Computed values

compound  symmetry  system  functional  remark  result
cubic yttrium sesquioxide  -  hafnium substituting for yttrium (Hf(Y)), charge 0, spin 1/2, on the Y site with 6 O at a mean 2.28 Å, about C1 symmetry, nucleus: Y with 6 O at 2.27 to 2.36 Å, 3.82 Å from the atom with the most spin  DD-PBE0 on HSE06 geometries  -  local spin population from Voronoi analysis 0.120 electrons
amorphous Ga-Zn oxide (Ga:Zn = 1:1)  -  O atom (bonded to 1 Ga and 2 Zn; 3.65 Å from the defect) at interstitial H (charge +1; as a hydroxyl; nearest metals Zn at 2.3 Å, Ga at 2.6 Å, Ga at 2.6 Å, Zn at 2.6 Å and Zn at 2.7 Å)  r2SCAN meta-GGA  not checked against measurements; a learned potential made the glass; without the cell's charged background, about 0.2 eV higher per unit of positive charge; with the core hole its sign may differ  ΔE_B(O 1s, initial state) with respect to the pristine-film O average -0.27 eV; O 1s binding energy shift in the initial-state approximation, relative to the same atom without the defect 0.10 eV
hexagonal lanthanum sesquioxide  P-3m1  silicon substituting for lanthanum adjacent to the oxygen vacancy (Si(La)–V(O)), charge +1, on the O site with 4 La at 2.37 to 2.45 Å, atom: O with 1 Si at 1.71 Å and 3 La at 2.57 to 2.68 Å, 1.7 Å from the defect  r2SCAN ΔSCF  such values missed their lab check  ΔE_B(O 1s) relative to the same site in the perfect lattice 0.73 eV; ΔE_B(O 1s) relative to the perfect-crystal O site average 0.86 eV; O 1s BE shift due to initial-state effects, relative to the same lattice site in the pristine bulk 0.49 eV; final-state relaxation contribution to the O 1s BE shift from the perfect-lattice value at the same site 0.24 eV
the aqueous cleavage of the Si-O bond of SiF3-OZr(OH)3 (a cluster model of a silicate of Zr) by H3PO4  -  3 further explicit waters, etchant at 1 mol/L, associative path  ωB97M-V/SMD//B3LYP-D4  this method missed its lab check; rough, as its top isn't a saddle; the metal has fewer neighbors than in many solids, so may react far more easily than its film; the metal may hold too few waters; forms with a further bridge, which can be much lower, were left out  overall free-energy barrier ΔG‡ (25 °C, largest climb from the reactants or any earlier minimum) 55.8 kJ/mol; log10 of the Eyring rate constant per bond (s⁻¹) at 25 °C and 1 M etchant 3.0
4H-SiC  P63mc  Ga on Si's site next to O on C's site, 4H polytype, charge 0, spin 1/2, on the hexagonal site of Si and the quasi-cubic site of C, about C1 symmetry, nucleus: Ga with 3 C at 1.96 Å and 1 O at 2.15 Å, part of the defect, 3.37 Å from the atom with the most spin  DD-PBE0 on HSE06 geometries  -  ⁶⁹Ga quadrupole coupling constant 83.6 MHz; local spin population from Voronoi analysis 0.037 electrons
zinc-blende GaAs  F-43m  O on As's site next to Si on Ga's site, charge 0, Cs symmetry, local vibrational mode: the 3rd highest of 4  r2SCAN meta-GGA  -  harmonic vibrational frequency shift on substituting ³⁰Si for the defect's ²⁸Si -6.8 cm^-1; harmonic ¹⁶O → ¹⁸O isotope shift for the defect O atom -5.6 cm^-1
reaction MoCp(CO)2(NO)* → Mo(cyclo[CCHCHCHCH])(CO)2(NO)* + H* on Mo(321) precovered with 10.8 NH per nm²  -  supercell area of 1.67 nm²  harmonic transition-state theory on r2SCAN+rVV10//rev-vdW-DF2  the same calculation in rev-vdW-DF2 missed its lab check on clean surfaces' barriers; the surface itself rearranges; an adsorbed state may be short-lived; it may split as it lands; the barrier may be far too high, as the path may not begin at the reactant's lowest pose; may be too fast, as any rise to the separated fragments isn't counted  200 °C forward rate constant, log10(k/s⁻¹) 1.6; 300 °C forward rate constant, log10(k/s⁻¹) 3.6; 400 °C forward rate constant, log10(k/s⁻¹) 5.0
GaN (gallium mononitride)  -  arsenic substituting for nitrogen adjacent to the beryllium interstitial (As(N)–Be(i)), charge +2, Cs symmetry, local vibrational mode: the 6th highest of 7, in a phonon gap  r2SCAN meta-GGA  -  highest single-atom kinetic energy fraction of the mode among 3 N neighbors at 1.71 Å from the defect Be atom 0.32; fractional contribution of the defect's beryllium atom to the kinetic energy of the mode 0.30; fractional contribution to the mode's kinetic energy from the 2nd largest contributor of 3 nitrogen atoms 1.71 Å from the defect's beryllium 0.07; fraction of the mode's kinetic energy on a Ga atom 2.32 Å from the defect's Be atom 0.07; fraction of the mode's kinetic energy on a Ga atom 2.31 Å from the defect's Be atom 0.07; mode kinetic energy fraction on N at 1.71 Å from the defect Be atom (3rd highest value among 3 such neighbors) 0.06
interstitial Bi atom in amorphous hydrogenated silicon nitride, a-SiN:H, containing 20 at.% H  -  charge q = 0, average of all cells  HSE06 on r2SCAN geometries  not checked against measurements; the glass is a bond-switching model; a lower path may be missing; charge or spin leaves the guest in some cells; an electronic state is unsure  activation barrier for moving 10 Å from the ground-state site 4.26 eV
decomposition of adsorbed Al(Me-amd)(CH3)2 to surface-bound Al(Me-amd)(CH3) and CH3 fragments over Al/Ru-terminated RuAl(110)  -  Me-amd: N,N'-dimethylacetamidinate  r2SCAN+rVV10//rev-vdW-DF2  this method puts whole depositions too far uphill; the slab's lower magnetic state isn't used  reaction energy with each species adsorbed separately -0.24 eV
germanium (space group Fd-3m) substitutionally doped with zinc to 3.4×10²⁰ atoms/cm³ (0.781 atomic percent)  -  periodic charge-neutral doping, pristine r2SCAN lattice constants, SOC not included, using the L-valley conduction band edge  r2SCAN meta-GGA  not checked against measurements  Fermi level position below the valence band maximum of the undoped host at the same hole concentration with a jellium background 0.327 eV
reaction Ru(Me-amd)2(CO)2* → Ru(CH3NC(CH3)NCH2)(Me-amd)(CO)2* + H* on Ru(10-15) precovered with 11.8 H per nm²  -  1.69 nm² cell, Me-amd: N,N'-dimethylacetamidinate  harmonic transition-state theory on optB88-vdW//rev-vdW-DF2  the same calculation in rev-vdW-DF2 missed its lab check on clean surfaces' barriers; any barrier to entering the layer is left out; may be too fast, as any rise to the separated fragments isn't counted  log10 of the reactive sticking probability at 300 °C, assuming no blocking by the layer 0.0
c-boron nitride  -  migration of the F(N)–V(N) pair, path: the lowest for long-range travel, charge +3  HSE06 hybrid DFT  the pair may not be bound; not checked against measurements  migration barrier 6.08 eV
antipolar Pbca phase of ZrO2 with In substituted on 6.25% of the cation sites and 1.56% of the O sites vacant for charge compensation  -  in-plane lattice fixed to the polar phase's (001) plane at +2% biaxial strain, most stable orientation of this phase, one Zr30In2O63 special quasirandom structure  r2SCAN+rVV10  -  volume per cation 34.46 Å3; in-plane film stress, averaged over the two in-plane directions (tensile > 0) 6.6 GPa
Y-doped polar orthorhombic HfO2 (Pca2₁) with Y on 6.25% of cation sites and charge-compensating vacancies on 1.56% of O sites  -  (001) film, -3% biaxial strain, Hf30Y2O63 SQS cell, homogeneous polarization switching via Pbcm with O crossing the cation planes  HSE06 on r2SCAN+rVV10 geometries  not checked against measurements  energy barrier for polarization reversal 143.2 meV per formula unit
IrSi (iridium monosilicide)  Pnma  vacancy-mediated silver diffusion, Si-site species + V_Si pair, cell setting with b < a < c  r2SCAN meta-GGA  not checked against measurements  impurity–vacancy binding energy (positive if attractive) 0.56 eV
a-InZnO (In:Zn = 1:5)  -  O atom (bonded to 4 Zn; 2.61 Å from the defect) at an O vacancy with one H 2.6 Å away (charge +1; as H on metal; the missing O was bonded to 1 In and 3 Zn; the metals nearest to the vacant site are Zn at 2.4 Å, Zn at 2.6 Å, Zn at 2.7 Å, In at 2.9 Å and Zn at 3.1 Å)  r2SCAN meta-GGA  such values missed their lab check; a learned potential made the glass; includes a lasting rearrangement of the glass  ¹⁷O QCC (C_Q) -2.58 MHz; asymmetry parameter η of the electric field gradient tensor 0.66
monolayer WSe2 capped with amorphous HfO2  -  O atom (bonded to 1 Hf at 1.78 Å; 0.0 Å from the defect's centre; 1.0 Å into the amorphous HfO2 from the interface) at an O dangling bond (backed by one Hf) (charge -1; 1.0 Å into the amorphous HfO2 from the interface) in a stack  HSE06 ΔSCF on HSE06+D3(BJ) geometries  atoms' shifts narrowly missed their lab check; one small model of the interface  ΔE_B(O 1s) relative to the same atom in the defect-free system -2.67 eV
C1 N1 Ti2  I41/amd  beryllium substituting for carbon (Be(C)), atomically ordered alloy  RPBE on r2SCAN geometries  not checked against measurements  solution energy of Be relative to bulk Be and diamond 3.00 eV
polar orthorhombic (Pca21) Hf0.5Zr0.5O2 with Gd on 12.5% of the cation sites and compensating vacancies on 3.12% of the O sites  -  (001) film at +2% biaxial strain, one quasi-random Hf14Zr14Gd4O62 cell, uniform polarization reversal with oxygen crossing the cation planes, through Pbcm  r2SCAN+rVV10  4f levels left out  cell volume per cation at the saddle point 34.63 Å3; theoretical electronic band gap (at the transition state) 3.6 eV
o-hafnium(IV) oxide  Pca21  fluorine substituting for oxygen adjacent to titanium substituting for hafnium (F(O)–Ti(Hf)), charge +2, spin 1/2, on the O site with 3 Hf at a mean 2.10 Å, about C1 symmetry, nucleus: Hf with 7 O at 2.02 to 2.33 Å, 2.33 Å from the atom with the most spin  r2SCAN on HSE06 geometries  hardly checked against measurements for such a metal; the electron may be partly the host's own; the isotropic part lacks core polarization  isotropic component of the ¹⁷⁷Hf hyperfine tensor -7.49 MHz; ¹⁷⁷Hf anisotropic hyperfine parameter b (A∥ = a + 2b) 0.36 MHz
interstitial H near the interface of amorphous Al2O3 on SnO(001)  -  0.0 Å from interface 1 on the SnO side, binds 1 O when charged +1 and 1 Sn when charged -1  HSE06+D3(BJ)  one site in one model; a metastable level; includes a wider rearrangement of the stack; the H stays a proton, with its electrons on the stack's own atoms; this method missed its lab check; includes rebonding  offset ΔQ of the potential energy minima in the configuration coordinate diagram, 0/-1 13.9 amu^½ Å
clean α-Al2O3(1-102) surface  -  ordered monolayer of the amine C12H27N (R-NH2 → RNH2*, R = dodecyl), coverage 4.11 molecules nm⁻², 1 per surface cell  r2SCAN+rVV10 on rev-vdW-DF2 geometries  not checked against measurements  average reaction energy per adsorbate (uncoated surface and gas as reference, negative = favourable) -2.86 eV
amorphous-phase Al3O3N  -  reaction Al-N + H2 → Al-H + H-N of one molecule with one Al-N bond, for cleavage of one typical Al–N bond of length 1.89 Å, Al center bound to 1 O and 3 N, departing N bound to 4 Al, angles at N of 82°, 88° and 114° to the bond  r2SCAN+rVV10  a learned potential made the glass; other bonds change too; the attacked bond doesn't fully break  ΔZPE of reaction (vs. free molecule + bare glass) 0.26 eV
OH-terminated α-cristobalite SiO2(101) with 4.9 single Si-OH groups per nm²  -  band of the O-H stretch of weakly hydrogen-bonded OH bonded to Si (the higher in wavenumber of 2 such; one mode per cell) at the reacting site before the step Ga-O-H* + HfCl4 → Ga-O-HfCl3* + HCl (earlier: GaMe3 binds at O-H and loses Me as CH4, then H2O replaces the grafted group's Me with OH, releasing CH4 (twice)), 1.6 nm² surface cell  r2SCAN+rVV10  such values missed their lab check in r2SCAN+rVV10; rough for a hydrogen-bonded group  ν_anh (Morse estimate) 3578 cm^-1
H/ZnO(10-10) (wurtzite, 6.0 H nm⁻² on the clean surface)  -  1.34 nm² supercell  HSE06//r2SCAN+rVV10  -  ΔE_vac vs. the unmodified surface (referenced to the potential deep in the slab) 0.49 eV
a Ga vacancy near the interface of SiO2 on the polar faces of GaN  -  5.9 Å into the GaN from interface 1, the Ga face, (0001), of GaN against SiO2, at a site bonded to 4 N, Fermi level at the VBM of GaN, against α-Ga  HSE06 hybrid DFT  one site in one model; a hybrid's energy for a metal is a doubtful reference; not checked against measurements  ΔE_f, charge state 0 7.84 eV; ΔE_f, charge state -1 9.14 eV
β-gallium sesquioxide  C2/m  bismuth substituting for gallium (Bi(Ga)), charge +1, spin 1/2, on the Ga site with 6 O at a mean 2.00 Å, about Cs symmetry, nucleus: Ga with 6 O at 1.91 to 2.12 Å, 3.16 Å from the atom with the most spin, mean of 2 alike  DD-PBE0 on HSE06 geometries  -  ⁶⁹Ga quadrupole coupling constant 4.62 MHz; local spin population from Voronoi analysis -0.001 electrons
a shorted capacitor of tetragonal (P4mm) KNbO3 (001) between Rh(001) electrodes  -  16 cation planes thick, ending in NbO2 below and KO above, fcc Rh strained to fit the film, abrupt single-domain model, polarized toward the top interface, reached by spontaneous reversal from the opposite polarity  PBEsol with a finer k-mesh on r2SCAN+rVV10 geometries  the same calculation in HSE06 missed its lab check; a band edge is near the Fermi level in r2SCAN+rVV10, so carriers may spill into the film  electron Schottky barrier height with polarization pointing away from the interface 0.08 eV; E_C − E_F at the interface that the polarisation points towards 0.01 eV; E_F − E_V at the interface that the polarisation points away from 1.47 eV; hole Schottky barrier height with polarization pointing toward the interface 1.54 eV
porous OSG (SiCOH) with CH3/Si = 2/3 (Si27C18O45H54 cell)  -  reaction Si-CH3 + HBr → Si-Br + CH4 of one molecule with one Si-CH3 bond, at the bond with the lowest-energy activated complex found  PBE0-D3(BJ) on r2SCAN+rVV10 geometries  barely checked against measurements; the glass is a bond-switching model; probably about 0.2 eV too low, to judge by coupled cluster on molecules  barrier to reaction from the molecule's energetically most favourable state beside the bond 1.73 eV
a-GaZnO (Ga:Zn = 1:5)  -  Zn atom (neighbours O at 1.89, 1.97 and 2.12 Å; H at 1.62 Å; nearest metal Zn at 2.77 Å; 1.62 Å from the defect) at interstitial H (charge -1; as H on metal; nearest metals Zn at 1.6 Å, Zn at 1.8 Å, Zn at 3.0 Å, Zn at 3.0 Å and Zn at 3.2 Å)  LAK on r2SCAN geometries  such values missed their lab check; a learned potential made the glass; usually not the lowest form at this charge  C_Q(⁶⁷Zn) 40.5 MHz; asymmetry parameter η of the electric field gradient tensor 0.30
rutile tin(IV) oxide  -  fluorine substituting for oxygen adjacent to zinc substituting for tin (F(O)–Zn(Sn)), charge 0, spin 1/2, about Cs symmetry, nucleus: Zn with 4 O at 1.97 to 2.08 Å, part of the defect, 2.3 Å from the atom with the most spin  PBEsol on HSE06 geometries  -  C_Q(⁶⁷Zn) 20.6 MHz; local spin population from Voronoi analysis -0.004 electrons